Computed values

When the (100) surface of Zr3Ni4Sn3 [I-4m2] (no spin) is calculated with r²SCAN, the surface energy σ is 1.78 J/m².

When orthorhombic BeSiAs₂ [#33] is calculated with r²SCAN, the ρ is 4.09 g/cm³, the energy above the lowest-energy combination of other phases is 13 meV/atom and the atomization energy per atom is 3.83 eV per atom.

We ran r²SCAN on LiAl2SiB3O10 [P-1] and found that its volume per atom is 7.8 Å3/atom.

We ran r²SCAN on the (100) surface plane of tetragonal Ho₂InGe₂ [#127] and found that its surface energy σ is 0.84 J/m².